Computed values

We ran r²SCAN on Sc5ZrAl6 (Immm) and found that its calculated band gap is 0.00 eV.
We ran HSE on PuMnRbBr6 (P-31c, no. 163) and found that its calculated band gap is 3.41 eV.
When Ca2CuTeO6 (P21/c) is calculated with HSE, the calculated band gap is 3.15 eV.
When CsMnRuCl6 (P312) is calculated with HSE, the calculated band gap is 2.00 eV.
We ran HSE on PtAgF5 (C2/c, no. 15) and found that its calculated band gap is 1.75 eV.
We ran HSE on NaAmP2S6 (P-1) and found that its calculated band gap is 1.71 eV.
When MgSrAsH (P4/nmm, no. 129) is calculated with HSE, the calculated band gap is 1.89 eV.
We ran HSE on PuHgI3 (P-1, no. 2) and found that its calculated band gap is 1.64 eV.